| Formula | System | Method | Remark | E_seg relative to a substitutional site in bulk Ru (negative if bound) [eV] |
|---|---|---|---|---|
| Zr solute at the (21-31) twin boundary in hexagonal close-packed Ru | substituting for Ru 2.4 Å from the boundary plane, one solute atom per 0.93 nm² | r²SCAN | this method missed its lab check | -0.76 |